{"formula": "Al(CH3CH(CH2)CH3)3 adsorbed on Al/Sc-terminated Al3Sc(111) precovered with 6.9 Cl per nm²", "case": "slab cell with a surface area of 2.03 nm²", "xc": "optB88-vdW//rev-vdW-DF2", "remark": "the same calculation in rev-vdW-DF2 missed its lab check on clean surfaces", "adsorption energy ΔE_ads (exothermic negative) [eV]": -1.21}